{"compound": "Rb3ScU2Se6", "space_group": "C2/m", "method": "r2SCAN+rVV10", "site moments (Sc) [μB]": 0.11, "site moments (U) [μB]": 2.64}
{"compound": "CsSrSmCl6", "space_group": "P-31c", "method": "r2SCAN+rVV10", "formation energy [eV per atom]": -2.67}
{"compound": "Ba2Ti3Se8", "space_group": "C2/m", "method": "r2SCAN+rVV10", "hole mass (along b) [m_e]": 0.26, "hole mass (at 4° from c) [m_e]": 0.84, "hole mass (at 4° from the normal to the bc plane) [m_e]": 16}
{"compound": "LaY3Al2", "space_group": "Pmc2_1", "method": "r2SCAN", "remark": "metallic, and in good metals electrons carry most of the heat", "bulk over shear modulus": 2.02, "longitudinal sound speed [km/s]": 4.31, "transverse sound speed [km/s]": 2.35, "mean sound speed [km/s]": 2.62, "Debye temperature [K]": 258, "minimum lattice thermal conductivity [W/(m K)]": 0.55}